DFT results

With PBE0-D3(BJ)//ωB97X-D3(BJ), we obtain for the removal of one fluorine atom from an isolated CF₂Cl₂ molecule to leave CFCl₂ (remark: not checked against measurements) a bond dissociation energy at 0 K of 4.73 eV.